{"compound": "BaPdAuGa₂", "space_group": "P4/nmm", "method": "r2SCAN meta-GGA", "mean Bader atomic volume of barium [Å^3]": 25.2, "mean Bader atomic volume of palladium [Å^3]": 22.2, "mean Bader atomic volume of gold [Å^3]": 28.1, "mean Bader atomic volume of gallium [Å^3]": 17.3}
{"compound": "CaTeSe₂", "space_group": "P4/mmm", "method": "r2SCAN+rVV10", "mean Bader atomic volume of calcium [Å^3]": 14.2, "mean Bader atomic volume of tellurium [Å^3]": 28.9, "mean Bader atomic volume of selenium [Å^3]": 31.8}